When Ge₄TeSe₃ (R3̄m, No. 166) is calculated with r2SCAN+rVV10 (remark: doubtful: it includes the strain energy of another functional's geometry), the energy of mixing from GeTe and GeSe in the R-3m structure is 5.911 meV/atom.

We ran r2SCAN+rVV10 on Ge₄Te₃Se (R3̄m, No. 166) (remark: doubtful: it includes the strain energy of another functional's geometry) and found that its energy of mixing from GeTe and GeSe in the R-3m structure is 6.614 meV/atom.